HSE06-D3(BJ)//r2SCAN+rVV10 with a CCSD(T) cluster correction gives the etch step (*O)3Si(NH2) + HCl(g) → (*O)2SiCl(NH2) + *OH (HCl breaking the Si-O back bond) on α-cristobalite SiO2(101) with 4.9 single silanols per nm² (1.63 nm² cell) (remark: r2SCAN+rVV10 missed its lab check on barriers) an activation barrier relative to the adsorbed reactants of 1.63 eV, a transition-state energy relative to the separated reactants of 1.25 eV, a ΔE‡_rev of 0.12 eV and an overall activation energy (maximum energy increase from any state to any subsequent state) of 1.63 eV.